First-principles data

Compound	Space group	Functional	V/N [Å^3/atom]
KCu2VS4	Ama2	DFT (r2SCAN)	22.1